DFT results

Calculations on monolayer GaSe-type InS on a polar α-In2Se3-type Ga2Se3 monolayer (GaSe-type InS on the fourfold side of the polar layer, 1×1 on 1×1, polar layer strained, dipole pointing toward it) with HSE06-D3(BJ) on r2SCAN+rVV10 geometries (remark: not checked against measurements) yield an electrostatic potential step (vacuum above minus below) of 1.240 V. Calculations on polar α-In2Se3-type monolayer Ga2Se3 covered with a monolayer of SnSe2 ((1×1)/(1×1) heterostructure, polar layer lattice-matched by strain and polarized away from the SnSe2 on its six-coordinate side) with rev-vdW-DF2 (remark: not checked against measurements) yield an electrostatic potential step (vacuum above minus below) of -1.094 V.